Computed values

Al1 C3 V2 W2 [P63/mmc, No. 194] by r²SCAN -> calculated density 9.96 g/cc, formation energy ΔE_cp relative to the most competing phases 118 meV/atom, atomisation energy per atom 6.74 eV per atom, electronic density of states at the Fermi level N(E_F) 0.62 per eV per atom
Ge4 Se4 Te3 [P-1, No. 2] by r2SCAN+rVV10 -> calculated density 5.17 g/cc, formation energy ΔE_cp relative to the most competing phases 50 meV/atom, atomisation energy per atom 3.28 eV per atom
Mg1 Mn1 O8 V2 [C2/m, No. 12] by r2SCAN+U -> calculated density 3.68 g/cc, formation energy ΔE_cp relative to the most competing phases 20 meV/atom
H2 Li1 O4 V1 [C2, No. 5] by r2SCAN+rVV10 -> calculated density 2.37 g/cc, formation energy ΔE_cp relative to the most competing phases 75 meV/atom, atomisation energy per atom 4.76 eV per atom
Al1 Hf1 [P4/mmm, No. 123] by r²SCAN -> calculated density 9.17 g/cc, formation energy ΔE_cp relative to the most competing phases 84 meV/atom, atomisation energy per atom 5.37 eV per atom, electronic density of states at the Fermi level N(E_F) 0.65 per eV per atom; vs experiment: Al1 Hf1 (Cmcm): density 9.042 g/cm³ (X-ray)
Au2SiS3 [P21/c] by r2SCAN+rVV10 -> calculated density 5.80 g/cc, atomisation energy per atom 3.93 eV per atom
Ag1 Hg2 In1 Se4 [Cm, No. 8] by r2SCAN+rVV10 -> calculated density 6.93 g/cc, formation energy ΔE_cp relative to the most competing phases 29 meV/atom, atomisation energy per atom 2.61 eV per atom
C5 Ti2 V4 [C2/m, No. 12] by r²SCAN -> calculated density 5.37 g/cc, formation energy ΔE_cp relative to the most competing phases -15 meV/atom, atomisation energy per atom 6.79 eV per atom, electronic density of states at the Fermi level N(E_F) 0.27 per eV per atom
Be6 Mg2 Se5 Te3 [P1, No. 1] by r2SCAN+rVV10 -> calculated density 4.32 g/cc, formation energy ΔE_cp relative to the most competing phases 62 meV/atom, atomisation energy per atom 3.84 eV per atom
TiSi2 [I4/mmm] by r²SCAN -> calculated density 4.09 g/cc, formation energy ΔE_cp relative to the most competing phases 230 meV/atom, atomisation energy per atom 4.99 eV per atom, electronic density of states at the Fermi level N(E_F) 0.50 per eV per atom; vs experiment: TiSi2 (orthorhombic, Fddd): density 4.13 g/cm³ (X-ray density)
As2 Ba2 Cd2 S1 [R-3m, No. 166] by r2SCAN+rVV10 -> calculated density 5.62 g/cc, formation energy ΔE_cp relative to the most competing phases 2 meV/atom, atomisation energy per atom 3.60 eV per atom
Ir1 Sb1 Te1 [P213, No. 198] by r2SCAN+rVV10 -> calculated density 11.04 g/cc, formation energy ΔE_cp relative to the most competing phases -99 meV/atom, atomisation energy per atom 4.74 eV per atom; vs experiment: density 11.2 g/cm³ (pyrite type, 298 K, ordered, X-ray density)